First-principles data

formula	space group	system	theory	remark	ΔE_sub [eV]
ordered Rb0.5K0.5FeSe2	C2	antimony-for-selenium substitution (5-fold site), 1 in 16	WC	doubtful: it includes the strain energy of another functional's geometry	2.06
GaIn2P2Sb	Imm2	lead-for-gallium substitution, 1 in 5	HSE06	-	2.07
rhombohedral AlLaO3	-	niobium-for-lanthanum substitution, 1 in 8	TM	doubtful: it includes the strain energy of another functional's geometry	6.59
La3Co3Sb	P63/m	Pb substituting for Sb, 1 in 4	HSE06	doubtful: the cells may be in different spin or electronic states, so their differences needn't come from the stated change	0.98
InZnAgPd	F-43m	gold-for-zinc substitution, 1 in 8	MACE-MPA-0 (machine-learned potential)	-	-0.06
Al2ZnGeN4	I-42m	silver-for-zinc substitution, 1 in 5	r2SCAN+D3(BJ)	-	3.96
In2S3	Pbam	phosphorus-for-sulfur substitution (site 2 of 3), 1 in 24	r2SCAN+D3(BJ)-ATM	doubtful: it includes the strain energy of another functional's geometry	2.10
Zr5Si3N	P6_3/mcm	germanium-for-silicon substitution, 1 in 12	LDA	doubtful: it includes the strain energy of another functional's geometry	0.02
In7As5Sb2	Cm	sulfur-for-arsenic substitution (site 1 of 5), 1 in 15	LDA	doubtful: it includes the strain energy of another functional's geometry	-0.42
Zr3TaWC5	R3m	Hf substituting for Zr (site 3 of 3), 1 in 12	r2SCAN+SOC	doubtful: it includes the strain energy of another functional's geometry	-0.54
AlZr3C2 MAX phase	P6_3/mmc	gold-for-zirconium substitution (6-fold site), 1 in 24	PBEsol	-	6.51
PtZnSr3O6	R-3c	magnesium-for-zinc substitution, 1 in 4	HSE06	-	-2.63